Q: What does r²SCAN give for PuRuSb (P-62m, hexagonal)?
A: The centre of gravity of the occupied Sb 5s states with respect to the Fermi energy is -10.06 eV, the 5p-projected electron count per Sb site in the occupied bands is 3.1 and the centre of gravity of the occupied Sb 5p states with respect to the Fermi energy is -3.59 eV.

Q: What does r2SCAN+rVV10 give for In3Te4 (P-43m, cubic)?
A: The centre of gravity of the occupied Te 5p states with respect to the Fermi energy is -3.85 eV.